Calculated properties

crystal; space group; functional; remark; maximum magnetic moment on an individual atom [Bohr magnetons]; magnetic polarization J [T]; Fermi-level spin polarization magnitude [%]; ferromagnetic stabilization energy relative to the lowest competing magnetic order [meV per magnetic atom]
Zr₄NbAgIn₂ intermetallic; I4/mcm; DFT-r2SCAN; the magnetic order is undecided; 0.54; 0.00; 0.00; -2.2